We ran MACE-MPA-0 (machine-learned potential) on half-Heusler LaPtBi and found that its Γ-point frequency of the computational cell's topmost phonon branch is 124.0 cm⁻¹.